{"compound": "Au1 Ni1 Sb1", "space_group": "F-43m, #216", "system": "Hg atom occupying an Au lattice site, 1-in-8 replacement", "method": "rSCAN", "remark": "doubtful: it includes the strain energy of another functional's geometry", "substitution energy [eV]": 0.29}
{"compound": "Au1 Pd1 Ti4", "space_group": "P4/mmm, #123", "method": "r²SCAN+SOC", "volume [Å³ per atom]": 16.4}
{"compound": "Bi3SbSe6", "space_group": "P21/m", "system": "(010) surface, 6.1 Å film", "method": "HSE06", "remark": "doubtful: the cells may differ in a second way, such as a distortion that only some of them made, so their differences needn't come from the stated change", "ionization potential [eV]": 5.54}
{"compound": "Sc4In2O", "space_group": "I4/mmm", "method": "WC", "density of states within about 0.2 eV of the Fermi level [states/eV per atom]": 0.575}